1. AGGS (AgGaGeS4) (No. 82), Fe atom occupying a Ga lattice site (Fe(Ga)), under the most favorable growth conditions for the defect: r2SCAN with HSE06 band edges (remark: further charges may be stable) formation energy ΔEf with the Fermi level at the center of the bandgap 0.30 eV
2. ordered Ta0.2Nb0.8C(1 0 5) (No. 71), outermost layer TaNb4C5, subsurface TaNb4C5: r2SCAN outward displacement of the outermost C atoms relative to the slab centre 0.05 angstrom, outward displacement of the outermost Nb atoms relative to the slab centre -0.13 angstrom, outward displacement of the outermost Ta atoms relative to the slab centre -0.13 angstrom
3. m-hafnium oxide, F–N complex (F(i)–N(O)): HSE06 (remark: N_O–F_i(0) can rearrange into a lower defect; N_O–F_i can rearrange into a lower defect) (2-/0) transition level above the valence band 2.47 eV, (2-/0) transition level below the conduction band 3.22 eV
4. CaNb2O4(0 1 0) (No. 57), outermost layer Ca, subsurface 4 O: r2SCAN energy of the lowest unoccupied surface state below the CBM 1.56 eV, mean in-plane tensile surface stress -0.6 N/m
5. zinc-blende boron arsenide, interstitial Ar diffusion, net charge 0: HSE06 3D migration barrier 1.79 eV
6. Cs2Ni(NO3)4(0 1 0) (No. 2), outermost layer half a plane of O, subsurface half a plane of O, half a plane of O, N, half a plane of O and N, from the bulk band edges: r2SCAN+U VBM depth below vacuum 7.3 eV
7. Nb2S9 (No. 2), F atom occupying a S lattice site (F(S)), site multiplicity 2, Wyckoff letter i, coordinates 0.4, 0.09, 0.21: HSE06 (-/0) acceptor level above the valence band 0.65 eV, (-/0) acceptor level below the conduction band 1.39 eV
8. Cs4Mg3H10 (Cmce), Tb on Mg's site, site 8f at 0 0.12 0.84: HSE06 (remark: 4f levels left out) (0/+) donor level above the valence band 3.02 eV, (0/+) donor level below the conduction band 1.25 eV, (-/0) acceptor level above the valence band 4.04 eV, (-/0) acceptor level below the conduction band 0.23 eV
9. NiPtZn3Sn2 (No. 194), dilute Al impurity: r2SCAN (remark: it replaces Sn) solution enthalpy at the solid solubility limit 0.40 eV, change in volume on solute incorporation -6.9 Å³ per solute atom
10. dysprosium oxide (Dy2O3) (No. 164), F atom occupying an O lattice site (F(O)), Wyckoff position 2d (1/3, 2/3, 0.65), most favorable growth conditions for the defect: r2SCAN with HSE06 band edges defect formation energy of the +1 charge state for EF at the valence band edge -3.87 eV
11. Pd4S0.25Se0.75 (No. 114), statistically disordered mixed crystal: r2SCAN average palladium–sulfur nearest-neighbour (NN) separation 2.42 angstrom, average palladium–selenium nearest-neighbour (NN) separation 2.49 angstrom
12. CdAsP (No. 24), As vacancy defect (Vac(As)), under the most favorable growth conditions for the defect: r2SCAN with HSE06 band edges defect formation energy of the +1 charge state for EF at the valence band edge 0.80 eV, defect formation energy of the 0 charge state for EF at the valence band edge 1.94 eV, defect formation energy of the -1 charge state for EF at the valence band edge 3.34 eV
13. MgNb2S4(1 3 0) (No. 58), outermost layer S, subsurface S and 2 Nb: r2SCAN outward displacement of the outermost S atoms relative to the slab centre 0.00 angstrom
14. K2LiInAs2 (No. 64), Sn atom occupying an In lattice site (Sn(In)): r2SCAN+rVV10 with HSE06 band edges (0/+) donor level above the valence band 1.32 eV, (0/+) donor level below the conduction band 0.09 eV
15. m-zirconia, Nb–Cl complex (Nb(Zr)–Cl(O)): HSE06 binding energy for EF = Ev + Eg/2 (energy cost of separating the pair) -0.16 eV, binding energy for n-type limit, EF = Ec (energy cost of separating the pair) 0.61 eV, binding energy for neutral defects (energy cost of separating the pair) 1.15 eV
16. Na2AuSb (No. 63), Sn atom occupying a Sb lattice site (Sn(Sb)), under the most favorable growth conditions for the defect: r2SCAN+rVV10 with HSE06 band edges defect formation energy of the +2 charge state for EF at the valence band edge 1.41 eV, defect formation energy of the 0 charge state for EF at the valence band edge 0.68 eV, defect formation energy of the -1 charge state for EF at the valence band edge 1.10 eV
17. monoclinic As2Se3 (P21/c), As on Se's site, site 4e at 0.13 0.62 0.6, in the growth that favours it most: r2SCAN+rVV10 with HSE06 band edges (remark: further charges may be stable) formation energy ΔEf with the Fermi level at the center of the bandgap 0.84 eV
18. 2H-aluminum nitride, Ge–Ge complex (Ge(Al)–Ge(Al)): r2SCAN (remark: the host may rearrange around Ge_Al–Ge_Al(-2)) metastable (2-/-) double acceptor level above the valence band 4.24 eV
19. CuGePS (No. 160), P-on-S antisite defect (P(S)), under the most favorable growth conditions for the defect: r2SCAN with HSE06 band edges defect formation energy of the 0 charge state for EF at the valence band edge 1.03 eV, defect formation energy of the -1 charge state for EF at the valence band edge 1.16 eV
20. ceria (CeO2), W interstitial (W(i)): HSE06 (5+/6+) transition level above the valence band 1.58 eV, (5+/6+) transition level below the conduction band 1.93 eV, (4+/5+) transition level above the valence band 1.72 eV, (4+/5+) transition level below the conduction band 1.79 eV, (3+/4+) transition level above the valence band 2.13 eV, (3+/4+) transition level below the conduction band 1.38 eV
21. Y3VO6 (No. 148): r2SCAN+U formation enthalpy -3.6 eV per atom
22. YNiGa2(0 0 1) (No. 63), outermost layer Ga, subsurface YNi: r2SCAN γ_surf 1.6 J/m²
23. Cu3TeS3Cl(11-20) (No. 160), outermost layer Cu, subsurface 2 S, from the bulk band edges: HSE06 VBM depth below vacuum 6.2 eV
24. Cr3(PO4)2 (P21/c): r2SCAN+U closest P–O contact distance 1.51 angstrom, closest Cr–O contact distance 2.05 angstrom
25. β-lithium phosphate, Zn atom occupying a Li lattice site (Zn(Li)), 4b position, fractional coordinates 0.25, 0.33, 0.5: DD-RSH-CAM (-/+) transition level above the valence band 8.34 eV, (-/+) transition level below the conduction band 2.59 eV
26. CsSi(P2O7)F (No. 4), F-on-O antisite defect (F(O)), 2a site, fractional coordinates 0.3, 0.39, 0.41, growth limit where the defect forms most readily: r2SCAN with HSE06 band edges defect formation energy of the +1 charge state for EF at the valence band edge -2.63 eV, defect formation energy of the 0 charge state for EF at the valence band edge 2.22 eV, defect formation energy of the -1 charge state for EF at the valence band edge 5.99 eV
27. SrCaGe (Pnma), neutral Sr vacancy, Sr-rich: r2SCAN formation energy 2.7 eV
28. In6TeO12 (No. 148), H interstitial (H(i)): DD-RSH-CAM (0/+) donor level above the valence band 3.93 eV, (0/+) donor level below the conduction band 0.01 eV
29. C (Fd-3m), Na on C's site: r2SCAN with HSE06 band edges (+/2+) double donor level above the valence band 0.11 eV, (+/2+) double donor level below the conduction band 5.19 eV, (0/+) donor level above the valence band 1.60 eV, (0/+) donor level below the conduction band 3.70 eV, (-/0) acceptor level above the valence band 3.40 eV, (-/0) acceptor level below the conduction band 1.90 eV
30. InGaZnO4 (P2/m), N on O's site next to interstitial H, an ordered alloy: r2SCAN binding energy for (N(O)-H(i))⁰ formed from N(O)⁻ + H(i)⁺ (energy cost of separating the pair) 1.40 eV
31. Sr2CuGaO3S(1 0 1) (No. 129), outermost layer O, subsurface Ga, from the bulk band edges: HSE06 electron affinity 2.4 eV
32. Co(C4H6N8)(N3)2(0 1 0) (No. 2), outermost layer 3 N (out of CH2N4), subsurface Co, 2 N, CH2N4 and N, from the bulk band edges: HSE06 VBM depth below vacuum 6.7 eV